First-principles data

- (C₂H₆)(CH₄)(HCl)₂(PClF₂) in P1, (011)-oriented surface: r²SCAN+rVV10 (remark: perhaps lowered by a distortion) surface formation energy 0.09 J/m²
- MgGaAl2 in P4/mmm, (113) surface: r²SCAN+rVV10 surface formation energy 0.93 J/m²
- InBi(201) surface in P4/mmm: DFT-PBEsol surface formation energy 0.38 J/m²
- TbReCo(021) surface in Cmcm: DFT-r2SCAN surface formation energy 1.94 J/m²
- TiIrPt₆BeSi(001) surface in I4mm: DFT-r2SCAN surface formation energy 1.79 J/m²
- Ca₃YO₄(100) surface in Pm-3m: DFT-r2SCAN surface formation energy 0.70 J/m²
- BaSr₃In₆Ga₂Ge₁₅(11-23) surface in R3: DFT-r2SCAN (remark: may be polar) surface formation energy 0.70 J/m²
- W₂PN(0001) surface in P-6m2: DFT-r2SCAN surface formation energy 1.67 J/m²
- TlBa₃Cu₈Te₂Se₆(113) surface in P4/mmm: DFT-r2SCAN surface formation energy 0.24 J/m²
- Li2ZnBr4 in Pnma, (100) surface: r²SCAN+rVV10 surface formation energy 0.25 J/m²
- Bi₂TeSe₂(11-20) surface in R3m: DFT-r2SCAN surface formation energy 0.40 J/m²
- K₂Mn₄FeAlO₁₂(001) surface in C2/m: r²SCAN+U (remark: may be polar) surface formation energy 0.96 J/m²
- Co₇Pt₆(01-15) surface in R-3m: DFT-r2SCAN surface formation energy 2.06 J/m²
- Ca₄Y₂Pb₂CO(110) surface in P4/mmm: DFT-r2SCAN surface formation energy 1.09 J/m²
- Te₃Se₃(40-41) surface in R3: r²SCAN+rVV10 surface formation energy 0.31 J/m²
- Sc₂PdGa₈(101) surface in P4/mmm: DFT-r2SCAN surface formation energy 1.02 J/m²
- CsTaBr₆(01-12) surface in R-3: r²SCAN+rVV10 surface formation energy 0.19 J/m²
- SrIn₂O₄(130) surface in Cmcm: DFT-r2SCAN surface formation energy 0.82 J/m²
- NbPO₂N₂(310) surface in I4₁md: DFT-r2SCAN surface formation energy 1.09 J/m²
- Ca₃La₇Ce₃N₁₃(311) surface in Cm: DFT-r2SCAN surface formation energy 0.71 J/m²
- SrLa₃Mn₄Sn₄(001) surface in P4/nmm: DFT-r2SCAN surface formation energy 0.37 J/m²
- AgBi₃O₆(011) surface in P2₁/c: DFT-r2SCAN (remark: may be polar) surface formation energy 0.64 J/m²
- β-CdP₂(001) surface in P4₃2₁2: DFT-r2SCAN surface formation energy 0.49 J/m²
- (C₂H₆)(CH₄)(HCl)₂(PBrF₂) in P1, (110)-oriented surface: r²SCAN+rVV10 (remark: perhaps lowered by a distortion) surface formation energy 0.07 J/m²